DFT results

Sc2CuAl3 (space group P3m1) was studied in PET-OMAD-S (machine-learned potential), where its G_Hill equals 55.78 GPa, its Hill Young's modulus E_H equals 136.2 GPa, its single-crystal elastic constant C11 equals 172.7 GPa, its single-crystal elastic constant C12 equals 56.88 GPa, its single-crystal elastic constant C13 equals 50.11 GPa and its single-crystal elastic constant C33 equals 99.61 GPa.
Within r2SCAN, orthorhombic Cd3HgTe4 (space group Fmm2) (under uniaxial strain of -0.75% in the [110] direction) is found to have a CBM effective mass of 0.06 m0.
TaNbCN (space group Cm) was studied in r2SCAN, where its N(E) within ~0.4 eV of E_F equals 0.293 states/eV per atom and its relative energy vs. C2/m ordering equals -0.413 meV atom⁻¹.
rhombohedral MoNi3Ag4 (space group R3m) was studied in PBEsol+DMFT, where its largest screened d-shell local moment in the paramagnetic phase equals 0.406 μB, its instantaneous d-shell moment (maximum over sites) equals 1.808 μB and its mass enhancement m*/m equals 2.309.
Within r2SCAN, monoclinic HgAlInS2Te2 (space group C2) is found to have a mean distance d_avg of the 2 nearest atoms from the Hg site of 2.675 Å.
Within MACE-MPA-0 (machine-learned potential), tetragonal MgNi2Ga (space group P42/mmc) is found to have a bulk modulus of 115 GPa.
KYFeCl6 (space group P312) was studied in PET-OMat-S (machine-learned potential), where its G_Hill equals 7.12 GPa, its Hill Young's modulus E_H equals 18.54 GPa, its single-crystal elastic constant C11 equals 34.51 GPa, its single-crystal elastic constant C12 equals 14.33 GPa, its single-crystal elastic constant C13 equals 10.13 GPa and its single-crystal elastic constant C33 equals 15.48 GPa.
Within BLYP, monoclinic LuBiH2O2S2 (space group Pm) (remark: doubtful) is found to have a directionally averaged hole effective mass (harmonic mean) of 0.401 m0.
trigonal Tl3ClBr2 (space group P-3m1) was studied in SCAN+rVV10, where its calculated band gap equals 2.33 eV.
tetragonal TaCo4Ge5 (space group P4/mmm) was studied in r2SCAN, where its ΔE_f equals 0.11 eV per atom.
Within PBEsol, Ir3Fe3Cu2 (space group Cmmm) is found to have a unit cell dimension a of 7.099 Å, a lattice constant b of 7.531 Å, a unit cell dimension c of 3.719 Å, a theoretical density of 14.55 g/cm3, an avg. NN distance r_NN of 2.547 Å and a shortest bond length from Cu to its first coordination sphere of 2.572 Å.
Within HSE06, rhombohedral PbSb3 (space group R-3m) (remark: doubtful: it includes the strain energy of another functional's geometry) is found to have a ΔE_f of 0.01 eV per atom.
Within MACE-MPA-0+D3(BJ) (machine-learned potential), orthorhombic Sr3LaRuZnO8 (space group Amm2) ((100) biaxial strain, ε = +1.6%) is found to have an atomic volume of 14.2 Å^3/atom.
cubic CrAg3 (space group Pm-3m) was studied in r2SCAN+SOC, where its N(E) within ~0.2 eV of E_F equals 0.286 states/eV per atom, its highest spin moment of any atom equals 4.100 μB and its max. abs. orbital moment on a single atom equals 0.022 μB.
Within r2SCAN+D3(BJ), monoclinic InGaCl6 (space group C2) (same cell size and shape as InAlCl6) is found to have a bulk modulus of 21 GPa.
Within LDA, rhombohedral TaV2C2 (space group R-3m) (remark: doubtful: it includes the strain energy of another functional's geometry) is found to have a ΔE_f of -0.55 eV per atom.